Ti5Te4 (I4/m, #87), -3% uniaxial strain parallel to [110] / PBEsol / N(E) within ~0.2 eV of EF: 0.714 states/eV per atom / E_strain: 7.331 meV/atom / uniaxial stress σ (positive in tension): -3.760 GPa
U3Si2C2 (I4/mmm, #139) / PBEsol / N(E) within ~0.2 eV of EF: 1.564 states/eV per atom / electron spin polarization in an energy window around EF: 55.47 %
Cu2MoCl6 (R-3, #148), +1.5% biaxial (0001) strain at constant perpendicular cell length / r2SCAN+D3(BJ) / N(E) within ~0.2 eV of EF: 0.515 states/eV per atom / electron spin polarization in an energy window around EF: 99.95 % / largest local spin magnetic moment μ_spin: 2.046 μB / E_strain: 1.545 meV/atom / average of the two in-plane principal stresses (tension taken as positive): 0.965 GPa
FeCo4Ni (P6/mmm, #191), lattice fixed to that of FeCo4Pt / HISS / N(E) within ~0.2 eV of EF: 0.309 states/eV per atom / electron spin polarization in an energy window around EF: -42.11 % / largest local spin magnetic moment μ_spin: 3.215 μB
TaNb3C2N2 (P3m1) / r2SCAN+rVV10 / N(E) within ~0.2 eV of EF: 0.487 states/eV per atom
Hf3Ni3Ge2Si (P-62m, #189), lattice fixed to that of Hf3Ti3Ge2Si / BEEF-vdW / N(E) within ~0.2 eV of EF: 0.418 states/eV per atom
NbWRu2Rh2 (Imm2, #44) / LDA / N(E) within ~0.2 eV of EF: 1.293 states/eV per atom
PtTa2Te6 (P-1, #2) / HSE06+D3(BJ) / N(E) within ~0.2 eV of EF: 0.329 states/eV per atom
Ti3Mo5 (P4/mmm, #123), +2.4% biaxial strain parallel to (110) / HSE06 / N(E) within ~0.2 eV of EF: 0.852 states/eV per atom / average of the two in-plane principal stresses (tension taken as positive): 4.830 GPa
Ti3PtSi4 (Pm, #6), +1.5% uniaxial strain parallel to [001] / WC / N(E) within ~0.2 eV of EF: 0.613 states/eV per atom
CaPd2Sn2 (I4/mmm, #139) / PBEsol / N(E) within ~0.2 eV of EF: 0.506 states/eV per atom
TaNb6 (I4/mmm, #139), +2.4% biaxial (001) strain at constant perpendicular cell length / r2SCAN / N(E) within ~0.2 eV of EF: 1.555 states/eV per atom / E_strain: 23.72 meV/atom / average of the two in-plane principal stresses (tension taken as positive): 8.480 GPa
Ag2NiAu (P4/mmm, #123), under 1.5 GPa / HSE06 (remark: doubtful: the average over energy may be far from the value at the Fermi level itself, and can even change the other way) / N(E) within ~0.2 eV of EF: 0.385 states/eV per atom
Sb2S2Te (I4/mmm, #139) / r2SCAN / N(E) within ~0.2 eV of EF: 0.292 states/eV per atom
Y2Ni4InSi3 (P-4m2, #115) / LAK / N(E) within ~0.2 eV of EF: 0.552 states/eV per atom
NbCrP (P-62m) / HSE06 / N(E) within ~0.2 eV of EF: 0.371 states/eV per atom / largest local spin magnetic moment μ_spin: 0.000 μB